Relaxed structures from a DFT study of these cases:
- an N vacancy with added O near the interface of Si3N4 on Si(001)
- an N vacancy near the interface of Si3N4 on Si(001)

They can include metastable forms and reference structures, such as a clean host or a free molecule. Learned potentials proposed many of the starting structures, and made any amorphous part.

A periodic cell (H18N71OSi163, charge -1), relaxed in r2SCAN:
253
Lattice="11.5491 0 0 0 11.5491 0 0.5542 0.4135 28.1478" pbc="T T T"
N 6.872 3.531 0.027
Si 6.563 8.945 0.027
N 11.412 5.027 0.11
N 6.559 10.633 0.123
H 0.12 5.989 0.291
N 4.041 3.936 0.468
N 4.161 0.228 0.567
Si 9.722 0.453 0.809
Si 9.922 4.558 0.969
Si 9.72 8.472 0.963
Si 2.484 3.453 1.139
Si 5.646 3.798 1.205
Si 2.551 11.521 1.223
Si 2.816 7.718 1.322
Si 5.646 11.41 1.406
Si 5.213 7.83 1.535
Si 9.968 2.37 2.216
Si 2.125 5.656 2.34
Si 9.765 6.388 2.37
Si 5.884 5.805 2.503
Si 9.634 10.199 2.488
Si 5.993 1.914 2.571
Si 2.165 9.636 2.565
Si 2.267 1.801 2.7
Si 5.713 9.672 2.924
Si 8.034 2.158 3.722
Si 0.181 6.048 3.695
Si 0.201 2.144 3.786
Si 7.87 6.047 3.769
Si 0.102 9.876 3.765
Si 3.965 5.766 3.884
Si 7.821 9.842 3.95
Si 4.145 1.925 4.051
Si 3.837 9.728 4.215
Si 0.18 4.103 5.109
Si 7.924 4.074 5.115
Si 0.165 7.916 5.138
Si 0.163 0.218 5.191
Si 7.888 0.264 5.223
Si 7.846 7.88 5.241
Si 4.042 3.922 5.3
Si 3.943 7.694 5.316
Si 4 0.116 5.49
Si 9.823 4.051 6.514
Si 9.805 7.85 6.548
Si 9.805 0.171 6.596
Si 2.058 4.023 6.566
Si 6.014 4.025 6.562
Si 2.014 7.835 6.613
Si 5.923 7.83 6.6
Si 2.008 0.195 6.688
Si 6.006 0.178 6.683
Si 9.805 2.141 7.914
Si 9.807 5.94 7.934
Si 9.8 9.758 7.944
Si 2.03 2.144 7.991
Si 5.968 2.139 7.981
Si 2.046 5.923 7.965
Si 5.96 5.924 7.963
Si 5.963 9.748 7.974
Si 2.055 9.757 7.972
Si 4.001 2.145 9.3
Si 7.902 2.139 9.315
Si 4.001 5.948 9.293
Si 7.884 5.938 9.312
Si 11.7 5.92 9.343
Si 7.881 9.726 9.332
Si 4.005 9.763 9.302
Si 11.675 2.139 9.354
Si 11.704 9.733 9.352
Si 3.998 0.17 10.595
Si 7.885 0.168 10.595
Si 11.697 0.16 10.63
Si 11.7 4.048 10.75
Si 3.992 4.061 10.689
Si 7.876 4.054 10.713
Si 4.004 7.841 10.703
Si 7.871 7.81 10.737
Si 11.713 7.808 10.751
Si 5.94 0.189 11.904
Si 2.083 0.192 11.961
Si 5.915 4.071 12.046
Si 9.78 11.658 11.976
Si 2.099 4.068 12.101
Si 9.781 4.056 12.104
Si 2.103 7.823 12.125
Si 5.918 7.818 12.092
Si 9.786 7.777 12.121
Si 9.784 2.041 13.283
Si 5.874 2.087 13.281
Si 2.055 9.846 13.339
Si 5.983 9.849 13.282
Si 2.117 2.09 13.357
Si 9.78 9.751 13.376
Si 2.122 5.922 13.602
Si 5.884 5.912 13.555
Si 9.788 5.907 13.605
Si 7.818 1.977 14.529
Si 11.703 2.036 14.618
Si 4.045 9.982 14.559
Si 7.853 9.717 14.717
Si 11.691 9.793 14.736
Si 4.026 2.15 14.752
Si 7.799 5.844 14.942
Si 11.746 5.922 14.998
Si 4.024 5.91 15.089
Si 7.799 3.712 16.047
Si 4.109 8.191 15.974
Si 7.854 11.699 15.967
Si 4.031 0.238 16.096
Si 11.678 3.804 16.135
Si 11.644 11.743 16.056
Si 7.769 7.853 16.212
Si 11.817 7.982 16.249
Si 4.005 3.782 16.49
H 9.633 9.823 17.107
Si 9.686 0.706 17.33
Si 9.706 3.159 17.263
Si 9.747 8.342 17.368
Si 2.341 8.651 17.39
Si 6.015 11.656 17.41
Si 2.04 11.772 17.39
Si 5.862 8.466 17.504
Si 6.107 3.182 17.634
Si 1.889 3.3 17.639
N 6.04 10.082 18.205
N 2.132 10.228 18.254
N 1.816 1.673 18.431
N 6.233 1.519 18.466
N 2.714 7.378 18.515
N 5.553 7.274 18.727
N 9.545 3.984 18.816
O 1.534 4.467 18.754
H 6.302 6.597 18.836
H 11.613 7.659 18.83
N 6.501 4.301 18.939
H 6.751 10.059 18.944
Si 10.774 5.178 19.349
Si 4.069 6.702 19.404
N 3.891 4.982 19.47
Si 1.312 7.348 19.521
Si 10.047 11.347 19.517
N 11.181 10.041 19.553
Si 8.052 4.067 19.657
Si 9.875 8.864 19.662
Si 1.319 10.174 19.823
Si 1.065 1.539 20.049
H 10.325 1.995 19.986
N 10.903 1.167 20.1
Si 6.375 1.671 20.235
Si 5.247 4.248 20.207
N 8.84 10.253 20.235
Si 2.276 4.636 20.329
N 7.755 2.636 20.633
N 1.675 8.724 20.564
N 5.033 2.647 20.709
N 1.125 3.112 20.748
N 1.66 6.244 20.733
N 1.702 11.58 20.791
N 8.311 5.099 21.042
N 9.287 7.847 20.983
H 3.969 10.052 20.993
H 6.146 8.631 21.091
N 10.85 5.136 21.161
N 4.098 7.114 21.17
N 6.003 0.562 21.542
Si 2.518 7.621 21.523
H 6.511 5.706 21.566
Si 8.37 9.291 21.621
N 5.741 5.056 21.662
Si 9.519 6.204 21.663
N 6.646 9.242 21.734
Si 8.35 3.615 21.937
Si 11.364 3.583 21.852
N 3.099 4.417 21.891
N 4.014 10.373 21.958
Si 4.885 1.791 22.197
Si 4.269 5.685 22.223
N 9.878 2.844 22.26
Si 5.717 10.579 22.309
Si 2.691 11.476 22.253
N 3.194 1.558 22.462
H 11.609 8.78 22.504
Si 2.469 3.112 22.816
H 11.052 11.556 22.797
N 2.405 8.035 23.111
N 11.308 7.992 23.066
N 0.785 3.128 23.205
N 8.968 9.567 23.261
N 9.254 6.458 23.401
N 8.067 3.812 23.648
N 8.261 0.967 23.825
N 5.474 2.063 23.834
Si 9.194 2.424 23.793
Si 9.813 8.105 23.83
N 2.091 10.821 23.807
N 10.906 11.537 23.804
N 4.218 5.957 23.935
Si 1.095 7.429 23.954
N 6.082 10.842 24.017
N 1.337 5.791 24.12
Si 9.243 11.104 24.18
H 4.45 7.914 24.251
Si 2.68 9.232 24.285
Si 6.627 0.911 24.439
N 3.053 3.52 24.392
H 0.576 5.265 24.533
Si 8.398 5.324 24.451
Si 2.819 5.198 24.743
N 4.314 8.824 24.685
Si 11.992 2.772 24.812
Si 0.809 11.545 24.77
N 7.04 6.279 24.886
N 10.29 2.51 25.032
Si 5.487 5.637 25.023
Si 4.454 2.803 25.063
N 1.419 8.44 25.334
Si 5.566 9.777 25.279
N 1.293 1.497 25.514
N 10.105 8.399 25.559
N 5.23 4.138 25.802
N 11.934 4.076 25.926
N 8.821 10.851 25.858
N 9.114 4.884 25.988
N 11.886 10.723 26.145
N 6.599 1.02 26.192
Si 10.291 3.704 26.223
N 3.931 1.724 26.307
N 6.996 8.836 26.278
Si 11.675 9.043 26.258
Si 8.829 9.234 26.348
Si 6.779 7.067 26.436
N 2.809 5.345 26.494
N 4.771 10.578 26.527
N 5.202 6.521 26.584
Si 2.309 1.72 26.919
Si 5.052 0.639 26.989
H 4.031 10.052 26.972
Si 8.011 11.941 27.035
Si 4.437 5.068 27.072
Si 1.416 4.575 27.162
H 10.195 3.232 27.602
Si 8.594 5.079 27.658
N 7.805 6.581 27.683
Si 12.003 11.079 27.821
N 9.037 1.319 27.925
N 2.064 3.178 27.936
H 2.985 8.312 28.04
N 11.611 9.252 28.029
N 2.041 11.886 27.983
H 7.762 2.975 28.118
H 8.405 7.31 28.058
N 8.848 9.005 28.061

A periodic cell (H18N71OSi163, charge -1), relaxed in r2SCAN:
253
Lattice="11.5491 0 0 0 11.5491 0 0.5542 0.4135 28.1478" pbc="T T T"
N 6.901 3.543 0.021
Si 6.597 8.954 0.017
N 11.435 5.03 0.104
N 6.588 10.642 0.119
H 0.146 5.991 0.29
N 4.067 3.942 0.478
N 4.183 0.224 0.57
Si 9.744 0.456 0.804
Si 9.943 4.561 0.959
Si 9.743 8.482 0.957
Si 2.505 3.456 1.137
Si 5.676 3.802 1.205
Si 2.568 11.522 1.216
Si 2.829 7.72 1.312
Si 5.67 11.409 1.405
Si 5.231 7.835 1.519
Si 9.979 2.373 2.21
Si 2.135 5.658 2.332
Si 9.775 6.391 2.36
Si 5.896 5.811 2.498
Si 9.644 10.203 2.486
Si 6.007 1.915 2.567
Si 2.17 9.635 2.555
Si 2.274 1.801 2.694
Si 5.722 9.669 2.918
Si 8.044 2.158 3.719
Si 0.185 6.045 3.689
Si 0.206 2.143 3.783
Si 7.879 6.048 3.761
Si 0.108 9.873 3.763
Si 3.97 5.766 3.875
Si 7.827 9.84 3.945
Si 4.151 1.926 4.043
Si 3.84 9.727 4.205
Si 0.174 4.101 5.107
Si 7.92 4.075 5.109
Si 0.158 7.912 5.134
Si 0.158 0.216 5.188
Si 7.884 0.263 5.217
Si 7.843 7.878 5.235
Si 4.035 3.921 5.293
Si 3.935 7.691 5.306
Si 3.993 0.115 5.48
Si 9.812 4.048 6.512
Si 9.795 7.846 6.546
Si 9.795 0.168 6.592
Si 2.05 4.02 6.563
Si 6.005 4.023 6.553
Si 2.006 7.829 6.608
Si 5.912 7.824 6.587
Si 2.001 0.192 6.683
Si 5.997 0.175 6.674
Si 9.781 2.138 7.912
Si 9.786 5.937 7.933
Si 9.776 9.756 7.941
Si 2.014 2.14 7.989
Si 5.949 2.135 7.97
Si 2.029 5.918 7.963
Si 5.94 5.921 7.954
Si 5.94 9.741 7.958
Si 2.036 9.752 7.965
Si 3.985 2.14 9.295
Si 7.873 2.132 9.313
Si 11.65 2.133 9.347
Si 3.982 5.942 9.289
Si 7.856 5.934 9.309
Si 11.677 5.915 9.339
Si 7.846 9.72 9.323
Si 11.68 9.729 9.343
Si 3.986 9.754 9.292
Si 3.973 0.159 10.582
Si 7.829 0.157 10.59
Si 11.659 11.703 10.622
Si 7.835 4.05 10.711
Si 11.665 4.04 10.745
Si 3.968 4.055 10.687
Si 3.976 7.836 10.698
Si 7.831 7.808 10.732
Si 11.68 7.805 10.744
Si 2.055 0.185 11.936
Si 5.892 0.18 11.925
Si 9.726 11.633 11.953
Si 9.739 4.045 12.097
Si 2.066 4.06 12.088
Si 5.88 4.067 12.061
Si 2.07 7.822 12.113
Si 5.881 7.816 12.099
Si 9.745 7.774 12.11
Si 9.706 2.013 13.25
Si 2.079 2.076 13.334
Si 5.809 2.086 13.305
Si 2.02 9.85 13.32
Si 5.938 9.836 13.309
Si 9.731 9.74 13.375
Si 2.081 5.917 13.582
Si 5.839 5.915 13.568
Si 9.729 5.904 13.588
Si 7.761 1.935 14.538
Si 11.639 1.97 14.541
Si 3.986 9.99 14.573
Si 7.814 9.695 14.742
Si 11.659 9.797 14.709
Si 3.946 2.172 14.783
Si 7.754 5.841 14.957
Si 11.693 5.919 14.955
Si 3.96 5.929 15.092
Si 7.715 3.689 16.032
Si 11.545 3.757 15.993
Si 4.014 8.203 15.995
Si 7.837 11.669 16.002
Si 11.592 11.736 16.048
Si 3.996 0.247 16.111
Si 11.764 7.983 16.204
Si 7.729 7.839 16.26
Si 3.874 3.835 16.529
Si 9.631 3.081 17.209
H 9.619 9.84 17.186
Si 9.669 0.641 17.395
Si 9.744 8.358 17.368
Si 2.228 8.645 17.418
Si 5.986 11.637 17.432
Si 1.99 11.794 17.374
Si 5.774 8.454 17.508
Si 6.026 3.171 17.632
Si 1.652 3.343 17.593
N 5.962 10.061 18.23
N 2.063 10.252 18.26
N 1.759 1.734 18.396
N 6.201 1.52 18.469
H 10.684 6.191 18.639
N 5.363 7.202 18.642
N 2.486 7.365 18.569
O 0.894 4.495 18.662
N 9.542 3.958 18.753
H 6.126 6.561 18.835
N 6.442 4.314 18.919
H 6.601 10.03 19.032
Si 10.911 4.895 19.3
Si 3.898 6.685 19.39
N 3.711 4.928 19.479
Si 8.034 4.101 19.613
Si 10.492 8.424 19.584
Si 1.125 7.449 19.692
N 11.171 10.039 19.668
Si 10.017 11.329 19.672
Si 1.325 10.232 19.869
Si 1.101 1.576 20.038
H 10.356 1.999 19.968
N 10.965 1.196 20.095
Si 6.4 1.669 20.238
Si 5.176 4.231 20.181
Si 2.271 4.682 20.543
N 7.756 2.687 20.604
N 1.747 8.814 20.647
N 8.744 10.738 20.555
N 5.031 2.638 20.71
N 1.206 3.178 20.728
N 1.658 6.298 20.832
N 1.761 11.643 20.793
N 9.412 7.896 20.905
N 8.339 5.138 20.989
N 10.893 5.113 21.043
H 4.015 10.09 20.98
N 4.114 7.105 21.158
H 6.52 5.696 21.447
H 6.191 8.46 21.35
Si 8.472 9.417 21.529
N 6.029 0.586 21.556
N 5.736 5.071 21.59
Si 9.555 6.247 21.585
Si 2.577 7.678 21.561
N 6.718 9.27 21.658
Si 11.4 3.591 21.845
Si 8.374 3.654 21.9
N 3.144 4.442 22
N 4.062 10.383 21.955
Si 4.919 1.797 22.213
N 9.905 2.894 22.241
Si 4.32 5.716 22.252
Si 5.784 10.578 22.278
Si 2.74 11.485 22.267
N 3.23 1.57 22.506
H 11.668 8.822 22.555
H 11.08 11.563 22.777
Si 2.524 3.106 22.896
N 11.369 8.005 23.077
N 0.823 3.129 23.193
N 2.474 8.032 23.157
N 9.305 6.458 23.342
N 9.014 9.551 23.255
N 8.082 3.836 23.612
N 8.29 0.981 23.817
N 5.51 2.084 23.845
Si 9.206 2.439 23.769
Si 9.852 8.116 23.808
N 2.126 10.821 23.811
N 10.938 11.554 23.785
N 4.28 5.966 23.958
Si 1.143 7.438 23.976
N 6.117 10.849 24.007
N 1.38 5.799 24.142
Si 9.271 11.097 24.146
H 4.489 7.915 24.282
Si 2.724 9.243 24.318
Si 6.66 0.916 24.432
Si 8.44 5.345 24.414
N 3.083 3.529 24.457
H 0.628 5.28 24.586
N 4.36 8.83 24.705
Si 12.011 2.774 24.806
Si 2.867 5.219 24.766
Si 0.83 11.547 24.761
N 7.087 6.3 24.875
N 10.31 2.536 25.003
Si 5.547 5.638 25.044
Si 4.502 2.808 25.092
Si 5.614 9.791 25.274
N 1.462 8.449 25.358
N 1.318 1.502 25.503
N 10.141 8.392 25.555
N 5.275 4.145 25.825
N 8.852 10.859 25.839
N 11.964 4.078 25.922
N 9.142 4.902 25.963
N 11.902 10.73 26.139
N 6.628 1.024 26.188
Si 10.313 3.72 26.204
N 3.963 1.721 26.315
N 7.033 8.849 26.272
Si 11.699 9.047 26.259
Si 8.867 9.244 26.331
Si 6.827 7.085 26.433
N 2.846 5.37 26.514
N 4.81 10.581 26.527
N 5.256 6.525 26.594
Si 2.336 1.724 26.911
Si 5.085 0.637 26.994
H 4.082 10.042 26.975
Si 8.044 11.944 27.022
Si 4.474 5.083 27.088
Si 1.446 4.582 27.16
H 10.198 3.231 27.575
Si 8.625 5.087 27.641
N 7.85 6.595 27.68
Si 12.025 11.086 27.815
N 9.066 1.324 27.914
N 2.094 3.183 27.926
H 8.462 7.319 28.045
H 2.997 8.313 28.031
N 8.881 9.02 28.048
N 11.639 9.262 28.031
N 2.063 11.891 27.973
H 7.786 2.986 28.107

A periodic cell (H18N71OSi163, charge -1), relaxed in r2SCAN:
253
Lattice="11.5491 0 0 0 11.5491 0 0.5542 0.4135 28.1478" pbc="T T T"
N 6.86 3.538 0.02
Si 6.563 8.958 0.042
N 11.394 5.033 0.084
N 6.557 10.647 0.12
H 0.107 5.994 0.273
N 4.037 3.938 0.462
N 4.158 0.236 0.571
Si 9.712 0.465 0.803
Si 9.917 4.563 0.973
Si 9.715 8.477 0.975
Si 2.477 3.466 1.141
Si 5.641 3.803 1.209
Si 2.548 11.527 1.233
Si 2.814 7.728 1.321
Si 5.646 11.421 1.411
Si 5.21 7.837 1.541
Si 9.965 2.375 2.218
Si 2.124 5.666 2.338
Si 9.766 6.392 2.374
Si 5.884 5.811 2.505
Si 9.629 10.21 2.488
Si 5.993 1.922 2.574
Si 2.163 9.642 2.568
Si 2.266 1.81 2.7
Si 5.715 9.681 2.926
Si 8.035 2.162 3.726
Si 0.184 6.052 3.696
Si 0.201 2.147 3.785
Si 7.871 6.049 3.771
Si 0.101 9.882 3.765
Si 3.964 5.769 3.883
Si 7.823 9.847 3.955
Si 4.144 1.929 4.051
Si 3.838 9.733 4.215
Si 0.185 4.104 5.108
Si 7.929 4.077 5.118
Si 0.171 7.921 5.136
Si 0.168 0.221 5.192
Si 7.893 0.268 5.228
Si 7.852 7.883 5.242
Si 4.045 3.924 5.298
Si 3.947 7.697 5.313
Si 4.004 0.12 5.489
Si 9.832 4.049 6.513
Si 9.816 7.848 6.547
Si 9.814 0.172 6.598
Si 2.064 4.023 6.565
Si 6.017 4.024 6.56
Si 2.022 7.838 6.613
Si 5.926 7.832 6.596
Si 2.014 0.196 6.689
Si 6.01 0.181 6.684
Si 9.816 2.142 7.916
Si 9.822 5.937 7.93
Si 9.817 9.757 7.94
Si 2.041 2.145 7.991
Si 5.976 2.139 7.982
Si 2.057 5.923 7.961
Si 5.965 5.925 7.954
Si 5.97 9.748 7.971
Si 2.07 9.759 7.975
Si 4.01 2.144 9.303
Si 7.912 2.136 9.314
Si 4.01 5.944 9.291
Si 7.892 5.931 9.293
Si 11.716 5.918 9.342
Si 7.895 9.72 9.317
Si 4.02 9.766 9.31
Si 11.688 2.139 9.356
Si 11.72 9.735 9.353
Si 4.015 0.173 10.605
Si 7.897 0.156 10.583
Si 11.718 0.161 10.633
Si 4.002 4.058 10.691
Si 7.885 4.057 10.705
Si 4.022 7.835 10.701
Si 7.889 7.8 10.711
Si 11.736 7.806 10.748
Si 11.723 4.048 10.752
Si 5.967 0.19 11.907
Si 2.1 0.2 11.975
Si 5.93 4.061 12.04
Si 9.79 11.653 11.959
Si 2.117 4.058 12.114
Si 9.793 4.058 12.085
Si 2.126 7.818 12.127
Si 5.948 7.803 12.072
Si 9.797 7.763 12.097
Si 9.801 2.043 13.252
Si 5.891 2.086 13.29
Si 9.79 9.736 13.344
Si 2.08 9.84 13.338
Si 5.995 9.831 13.259
Si 2.14 2.088 13.391
Si 5.903 5.902 13.541
Si 2.155 5.92 13.611
Si 9.817 5.903 13.591
Si 7.855 2.001 14.52
Si 11.704 2.046 14.612
Si 4.078 9.974 14.557
Si 7.866 9.728 14.686
Si 11.693 9.773 14.706
Si 4.049 2.134 14.788
Si 7.825 5.835 14.919
Si 11.769 5.923 14.998
Si 4.062 5.912 15.104
Si 7.876 11.715 15.938
Si 4.097 8.194 15.983
Si 11.663 11.722 16.001
Si 7.892 3.725 16.07
Si 11.755 3.813 16.142
Si 4.042 11.756 16.104
Si 7.764 7.853 16.162
Si 11.828 7.978 16.246
Si 4.049 3.79 16.509
Si 2.007 2.666 17.122
H 9.612 9.809 17.129
Si 9.718 0.692 17.293
Si 9.819 3.169 17.288
Si 9.734 8.322 17.319
Si 2.024 11.751 17.347
Si 2.328 8.662 17.415
Si 6.04 11.664 17.379
Si 5.881 8.499 17.47
Si 6.173 3.204 17.613
N 6.085 10.099 18.191
N 2.115 10.221 18.27
N 6.272 1.535 18.444
N 1.654 1.542 18.52
N 2.688 7.426 18.592
N 5.587 7.32 18.721
H 6.293 6.589 18.767
N 9.757 4.053 18.871
N 6.577 4.339 18.934
H 6.829 10.062 18.898
H 11.502 7.315 19.044
O 1.103 4.913 19.059
N 3.878 5.075 19.45
Si 4.104 6.808 19.405
Si 9.951 11.215 19.437
N 11.14 9.941 19.483
Si 1.303 7.378 19.635
Si 9.835 8.762 19.625
Si 8.162 4.106 19.656
Si 11.257 4.358 19.753
Si 1.266 10.19 19.804
Si 0.816 1.421 20.044
Si 6.398 1.689 20.197
Si 5.268 4.279 20.158
N 8.762 10.131 20.15
N 10.694 0.948 20.252
Si 2.326 4.932 20.317
H 10.061 1.729 20.387
N 7.794 2.649 20.602
N 0.575 3.051 20.588
N 1.649 8.795 20.609
N 5.061 2.679 20.678
N 1.589 11.572 20.842
N 1.713 6.404 20.934
H 4 10.267 20.886
N 9.29 7.799 20.994
N 8.349 5.086 21.077
H 6.124 8.655 21.069
N 4.155 7.179 21.185
N 10.902 5.109 21.296
N 6.001 0.572 21.509
H 6.477 5.748 21.546
N 5.728 5.072 21.631
Si 2.605 7.782 21.568
Si 8.351 9.248 21.603
Si 9.552 6.186 21.685
N 6.624 9.232 21.745
N 3.042 4.391 21.828
N 3.99 10.406 21.898
Si 11.257 3.527 22.016
Si 8.292 3.612 21.97
Si 4.883 1.797 22.152
Si 4.258 5.707 22.2
Si 2.649 11.483 22.245
N 9.791 2.802 22.343
Si 5.704 10.586 22.293
N 3.175 1.581 22.393
H 11.605 8.762 22.46
Si 2.504 3.111 22.843
H 11.036 11.576 22.801
N 11.319 8.007 23.073
N 0.813 3.037 23.192
N 2.437 8.101 23.159
N 8.964 9.562 23.24
N 9.271 6.451 23.42
N 8.002 3.826 23.687
N 8.228 0.961 23.849
N 5.446 2.051 23.812
Si 9.821 8.11 23.831
N 2.106 10.849 23.833
N 10.896 11.539 23.811
Si 9.114 2.43 23.869
N 4.213 5.949 23.912
Si 1.114 7.454 23.947
N 6.059 10.839 24.006
N 1.35 5.808 24.103
H 4.448 7.945 24.244
Si 9.232 11.098 24.176
Si 6.594 0.901 24.439
N 3.069 3.536 24.385
Si 2.68 9.266 24.357
H 0.585 5.299 24.536
Si 8.387 5.343 24.468
Si 2.819 5.214 24.744
N 4.316 8.832 24.719
Si 11.983 2.752 24.823
Si 0.798 11.548 24.78
N 7.033 6.306 24.884
N 10.276 2.528 25.047
Si 5.486 5.648 25.015
Si 4.463 2.805 25.064
Si 5.573 9.786 25.292
N 1.413 8.443 25.357
N 1.287 1.498 25.532
N 10.099 8.408 25.561
N 5.235 4.146 25.79
N 11.945 4.089 25.893
N 8.809 10.851 25.855
N 9.112 4.897 26
N 6.582 1.026 26.187
Si 10.303 3.732 26.232
N 11.877 10.727 26.154
N 3.924 1.738 26.31
N 6.989 8.848 26.282
Si 11.662 9.048 26.273
Si 6.766 7.083 26.44
Si 8.822 9.237 26.355
N 2.811 5.347 26.488
N 4.761 10.593 26.526
N 5.19 6.526 26.571
Si 2.304 1.725 26.934
Si 8.004 0.401 27.029
Si 5.042 0.649 26.999
H 4.059 10.046 27.007
Si 4.439 5.069 27.07
Si 1.413 4.581 27.153
H 10.249 3.259 27.613
Si 8.583 5.09 27.671
N 7.791 6.59 27.683
Si 11.996 11.087 27.831
N 9.037 1.336 27.902
N 2.054 3.188 27.933
H 2.989 8.325 28.037
N 11.604 9.258 28.038
N 2.038 11.891 27.99
H 7.756 2.984 28.115
H 8.385 7.319 28.068
N 8.844 9.01 28.065
